{"formula": "Li7CuO2(O2)4", "sg": "C2/m", "xc": "PBE", "energy of formation [eV/atom]": -1.2}
{"formula": "A15 Zr3Au", "xc": "r2SCAN", "energy of formation [eV/atom]": -0.4}
{"formula": "Ca2BeWN4", "sg": "I-4", "xc": "r²SCAN+rVV10", "energy of formation [eV/atom]": -1.1}
{"formula": "MgB2O4", "sg": "P21", "xc": "r²SCAN0", "energy of formation [eV/atom]": -2.8}
{"formula": "K3CrMn2P3", "sg": "Cmme", "xc": "r2SCAN", "energy of formation [eV/atom]": -0.6}
{"formula": "Cs2NaAuBr6", "sg": "I4/mmm", "xc": "HSEsol", "energy of formation [eV/atom]": -1.2}
{"formula": "Ti6SnBSb", "sg": "P-6", "case": "spin-paired calculation", "xc": "r2SCAN", "energy of formation [eV/atom]": -0.5}
{"formula": "CaCO3", "sg": "Pnma", "xc": "r2SCAN", "energy of formation [eV/atom]": -2.4, "observed": "formation enthalpy = -1207.1 kJ/mol (aragonite, 298 K)"}
{"formula": "MgAuPb", "sg": "F-43m", "xc": "r2SCAN", "energy of formation [eV/atom]": -0.3}
{"formula": "Ba2Sr(PO4)2", "sg": "R-3m", "xc": "r²SCAN+rVV10", "energy of formation [eV/atom]": -3.2}
{"formula": "double perovskite Sr2LuBiO6", "xc": "PBE", "energy of formation [eV/atom]": -2.4}
{"formula": "LiHfI4", "sg": "P-1", "xc": "r²SCAN+rVV10", "energy of formation [eV/atom]": -1.0}
{"formula": "BeB2", "sg": "P6/mmm", "xc": "r2SCAN", "energy of formation [eV/atom]": 0.1, "observed": "BeB2 (phase not stated): formation enthalpy = -15.5 kcal/mol (298 K)"}
{"formula": "Mn3AsS2", "sg": "Cmcm", "xc": "r2SCAN", "energy of formation [eV/atom]": -0.8}
{"formula": "SrThV2O8", "sg": "I-4m2", "xc": "r2SCAN", "energy of formation [eV/atom]": -3.2}
{"formula": "Bi2Mg3Al2Te3", "sg": "Imm2", "xc": "r2SCAN", "energy of formation [eV/atom]": -0.6}
{"formula": "GaSe3S3Br3", "sg": "P-1", "xc": "r²SCAN+D4", "energy of formation [eV/atom]": -0.3}
{"formula": "Sr2RuSi", "sg": "P4/nmm", "xc": "r2SCAN", "energy of formation [eV/atom]": -0.5}
{"formula": "Y3NiAl3Ge2", "sg": "P-62m", "xc": "r2SCAN", "energy of formation [eV/atom]": -0.8}
{"formula": "RbVCl6", "sg": "F-43m", "xc": "PBE", "energy of formation [eV/atom]": -1.3}
{"formula": "Na2EuSiO4", "sg": "I-42m", "xc": "r2SCAN", "energy of formation [eV/atom]": -2.6}
{"formula": "Li6B7C5", "sg": "P-62m", "xc": "PBE", "energy of formation [eV/atom]": -0.3}
{"formula": "Ni2FeOF5", "sg": "P-42_1m", "xc": "r²SCAN+U", "energy of formation [eV/atom]": -2.2}
{"formula": "K3PdH5", "sg": "P4/mbm", "xc": "PBE", "energy of formation [eV/atom]": -0.3}